Calculated properties

Task: estimate the DFT (r2SCAN) result for Th3OsC3 in Cmcm.
Answer: bulk modulus 135 GPa

Q: What does DFT (r2SCAN) give for TiPdAu2 in Pmmn?
A: The volume is 16.1 Å³ per atom.